Calculated properties

According to r2SCAN0, Ag2MgF4 (I4/mmm) has a bandgap calculated with the r²SCAN0 hybrid functional of 4.51 eV.